Formula	Space group	Case	Method	Remark	Result
aqueous [TiF(OH)₄]⁻ + e⁻ = [TiF(OH)₄]²⁻	-	-	ωB97M-V/SMD//B3LYP-D4 with no outer waters and a literature proton hydration energy	this method missed its lab check; the method's mean absolute error on like measurements is 0.49 V	E⁰ vs. standard hydrogen electrode -1.39 V
amorphous oxide of In and Ga in the atomic ratio 1:5	-	Ga atom (bonded to 5 O; 3.87 Å from the defect) at interstitial H (charge -1; as a hydroxyl; nearest metals Ga at 2.6 Å, Ga at 2.6 Å, Ga at 2.7 Å, Ga at 2.8 Å and Ga at 3.0 Å)	DFT-r2SCAN	such values missed their lab check; a learned potential made the glass; metals trap two of the electrons, and in HSE06 such forms are almost never as stable as charge +1; includes a lasting rearrangement of the glass	C_Q (e²qQ/h) of ⁷¹Ga 28.5 MHz; electric-field-gradient (EFG) asymmetry η 0.55
HCOOH* → CHOH* + O* on ethylbenzene-precovered Ru(101̄5) (1.8 molecules/nm²)	-	1.69 nm² cell, PhEt: ethylbenzene	rev-vdW-DF2	-	transition-state O–C bond length for the bond being broken 1.96 Å; imaginary frequency of the transition state (magnitude, rigid slab) 252 cm-1; net adsorbate charge at the transition state from Bader analysis -0.76 e; ZPVE correction to the forward barrier height -0.04 eV
dissociation of adsorbed SiF₄ into adsorbed SiF₃ and F on Ir(100)	-	-	harmonic transition-state theory on RPBE//rev-vdW-DF2	-	lg(k_rev/s⁻¹) at 300 °C, site-normalised, unit coverages 6.3; log₁₀ of the surface reaction probability per collision from the gas phase at 300 °C -14.8
cubic yttrium oxide	-	F_O defect, spin-polarized, total moment 1 μB at charge state 0 and 0 μB at charge state -1, not the lowest-energy structure but a metastable one at charge state 0	DFT-HSE06	it has rearranged away from the named sites; the host also self-traps holes; such energies were too low in their lab check	vertical transition energy for radiative hole capture, initial charge state -1 3.85 eV; E_abs for hole photoemission to the valence band from q = 0 (vertical) 5.48 eV
hexagonal lanthanum oxide	P3̄m1	(Si_La + V_O) complex, charge +2, at a 6-fold site of O, C1 but nearly Cs symmetry, local vibrational mode: the 2nd highest of 4, mainly a stretch of O-Si	DFT-r2SCAN	its lab check passed, but had no case like this	ν_harm 851 cm-1; harmonic wavenumber for ²⁸Si → ³⁰Si isotopic substitution at the Si atom of the defect 838 cm-1; harmonic vibrational frequency with ¹⁸O substituted for ¹⁶O at an O site 1.65 Å from the defect Si atom 838 cm-1
α-cristobalite SiO2(101) with 4.9 Si-CH3 per nm²	-	recoil ejection of Si(CH3) from the surface, kick along the outward normal to the group Si(CH3) as a whole, which has 3 Si-O bonds to the surface and whose Si lies 2.42 Å below the highest atom, 1.63 nm² cell at 0 K, one trajectory after a recoil of 27.35 eV	r2SCAN molecular dynamics	-	polar angle of the SiO flight direction upon escape from the surface 29 °; E_trans,∥(SiO) on clearing the surface 0.10 eV; KE_rot + KE_vib of SiO as it clears the surface 0.15 eV; slab KE as the SiO fragment clears the surface 3.76 eV; largest substrate-atom displacement u_max at the instant the emitted SiO gets clear 2.06 Å
4H-silicon carbide	-	Clᵢ defect, 4H polytype, +1 charge state, defect concentration 1×10²⁰ cm⁻³, free-carrier scattering neglected	PBEsol (partly with r2SCAN force constants) + T-matrix and Boltzmann transport	the same calculation in r2SCAN missed its lab check on dopants that give free carriers; the defect's scattering is probably a little low	mean phonon relaxation rate due to defect scattering at 2 THz 0.23 ns⁻¹; mean phonon relaxation rate due to defect scattering at 3 THz 1.8 ns⁻¹; mean phonon relaxation rate due to defect scattering at 4 THz 32 ns⁻¹; mean phonon relaxation rate due to defect scattering at 6 THz 100 ns⁻¹; mean phonon relaxation rate due to defect scattering at 8 THz 110 ns⁻¹; mean phonon relaxation rate due to defect scattering at 12 THz 84 ns⁻¹
(CH₃)₃CNH₂(a) → (CH₃)₃CNH(a) + H(a) on the Mo(110) surface with a preadsorbed oxygen density of 10.7 atoms/nm²	-	1.12 nm² surface supercell	r2SCAN+rVV10//rev-vdW-DF2	the same calculation in rev-vdW-DF2 missed its lab check on clean surfaces' barriers; the layer has a lower arrangement that the search missed; the barrier may be too high, as the path starts above the reactants' lowest state; the layer rearranges into a higher form than its reference, and a lower one may exist	forward barrier Ea,fwd, referenced to the adsorbed reactant 1.39 eV; transition-state destabilisation relative to the clean surface, both energies referenced to the gas (positive = less stable) 0.65 eV
monoclinic zirconia	P2₁/c	(Ca_Zr + Cl_O) complex, charge -2, spin 1/2, on the O site with 3 Zr at a mean 2.09 Å, about C1 symmetry, nucleus: Zr with 7 O at 2.07 to 2.29 Å, 3.11 Å from the atom with the most spin	DD-PBE0 on HSE06 geometries	hardly checked against measurements for such a metal; much of the isotropic part may be the PAW potential's error; the isotropic part is numerically unsure by about 3 MHz; the orbital term is left out, and may be large; the isotropic part lacks core polarization	isotropic ⁹¹Zr HFCC 34.0 MHz
hydrogen interstitial defect in amorphous In-Al-Zn oxide of metal composition In:Al:Zn = 3:1:2	-	18 sampled electron trap sites, EF at the CBM	DFT-HSE06	a learned potential made the glass; not checked against measurements	proportion of sites with a stable charge of +1 100 %
tantalum carbide	Fm3̄m	Mg_Ta defect	RPBE on r2SCAN geometries	not checked against measurements	dissolution energy of Mg with elemental bulk Mg and Ta as reference states 1.32 eV
the gas-phase protolysis ReF6 + HCl → ReClF5 + HF	-	-	PBE0-D3(BJ)//ωB97X-D3(BJ)	the same calculation in ωB97M-V missed its lab check on activation energies; strong spin-orbit coupling is left out	298 K activation enthalpy for the doublet channel measured from the separated-reactant asymptote 88.7 kJ/mol
reaction Ni(PF₃)₄(g) + 1/3 Si₃H₈(g) → NiSi(s) + 4 PF₃(g) + 4/3 H₂(g)	-	-	rev-vdW-DF2	this method missed its lab check, putting depositions too far uphill	Gibbs reaction energy at 200 °C, all gases at 1 bar each -2.40 eV; Gibbs reaction energy at 300 °C, all gases at 1 bar each -2.97 eV; Gibbs reaction energy at 400 °C, all gases at 1 bar each -3.53 eV
F-43m AlAs with [Zn_Al] = 1.4×10²¹ cm⁻³ (6.25% of Al sites)	-	neutral dopants in a periodic supercell, undoped r2SCAN lattice parameters, without SOC	LAK on r2SCAN geometries	not checked against measurements	doped-to-undoped band velocity ratio at the Fermi surface, corrected for supercell band folding 1.01; Fermi-surface spectral weight of the unfolded band 74 %; Zn contribution to the band at the Fermi level 6.8 %; wavefunction weight of the undoped band on the replaced atom at kF 1.2 %
AlH(CH₃)₂ on Al₃Ta(110) with Al termination and an F precoverage of 17.2 per nm²	-	1.4 nm² surface supercell	optB88-vdW//rev-vdW-DF2	the same calculation in rev-vdW-DF2 missed its lab check on clean surfaces; the surface itself rearranges; an adsorbed state may be short-lived; it may split as it lands; the layer has a lower arrangement that the search missed; may include a further rebuilding of the surface; the layer is metastable; it binds differently on the clean surface	adsorption energy difference from the bare surface (positive if weaker) 1.22 eV